MgNbPt2 (P4/mmm)
functional: PET-OMat-S (machine-learned potential)
arithmetic mean of the Voigt and Reuss shear moduli: 85.11 GPa
polycrystalline Young's modulus (Hill): 216.4 GPa
second-order elastic constant C11: 290.3 GPa
second-order elastic constant C12: 70.10 GPa
second-order elastic constant C13: 118.7 GPa
second-order elastic constant C33: 226.0 GPa

Co-Ni-Ag-Cu compound Co6NiAgCu4 (Cm, monoclinic)
functional: MACE-MPA-0 (machine-learned potential)
arithmetic mean of the Voigt and Reuss shear moduli: 69.26 GPa
polycrystalline Young's modulus (Hill): 180.2 GPa
highest Γ-point phonon frequency of the simulation cell: 259.2 cm-1
E_mix (ref. Co3AgCu2 and Co3NiCu2, both Amm2): 7.335 meV/atom
ν_VRH: 0.301
polycrystalline longitudinal sound velocity: 5.200 km/s

Hf-Ga-Al compound HfGaAl (P4/nmm, tetragonal)
functional: PET-MAD-S 1.6 (machine-learned potential)
arithmetic mean of the Voigt and Reuss shear moduli: 58.90 GPa
polycrystalline Young's modulus (Hill): 150.9 GPa
second-order elastic constant C11: 192.9 GPa
second-order elastic constant C12: 100.7 GPa
second-order elastic constant C13: 53.91 GPa
second-order elastic constant C33: 233.2 GPa

ordered In0.75Al0.25P0.5Sb0.5 (Cmm2, orthorhombic)
functional: PBEsol
arithmetic mean of the Voigt and Reuss shear moduli: 26.39 GPa
polycrystalline Young's modulus (Hill): 68.32 GPa
highest Γ-point phonon frequency of the simulation cell: 364.6 cm-1
ν_VRH: 0.294
empirical Vickers hardness estimate: 3.985 GPa
polycrystalline longitudinal sound velocity: 4.273 km/s

Sc-Ag compound ScAg8 (I4/mmm, tetragonal)
functional: PET-OMat-S (machine-learned potential)
arithmetic mean of the Voigt and Reuss shear moduli: 20.95 GPa
polycrystalline Young's modulus (Hill): 58.19 GPa
second-order elastic constant C11: 120.6 GPa
second-order elastic constant C12: 55.61 GPa
second-order elastic constant C13: 83.15 GPa
second-order elastic constant C33: 102.3 GPa

Au4GeO4 (P42/n, tetragonal)
functional: PBEsol
arithmetic mean of the Voigt and Reuss shear moduli: 7.61 GPa
polycrystalline Young's modulus (Hill): 22.16 GPa
second-order elastic constant C11: 94.22 GPa
second-order elastic constant C12: 78.25 GPa
second-order elastic constant C13: 79.02 GPa
second-order elastic constant C33: 85.86 GPa

rubidium strontium antimonide (RbSrSb) (P4/nmm, tetragonal)
functional: PET-OMat-S+D3(BJ) (machine-learned potential)
arithmetic mean of the Voigt and Reuss shear moduli: 7.79 GPa
polycrystalline Young's modulus (Hill): 20.23 GPa
second-order elastic constant C11: 30.13 GPa
second-order elastic constant C12: 6.11 GPa
second-order elastic constant C13: 12.24 GPa
second-order elastic constant C33: 29.95 GPa

ordered BeSn0.5Si0.5Sb2 (I-4, tetragonal)
functional: r2SCAN
arithmetic mean of the Voigt and Reuss shear moduli: 38.37 GPa
polycrystalline Young's modulus (Hill): 93.91 GPa
second-order elastic constant C11: 95.07 GPa
second-order elastic constant C12: 38.97 GPa
second-order elastic constant C13: 36.99 GPa
second-order elastic constant C33: 94.06 GPa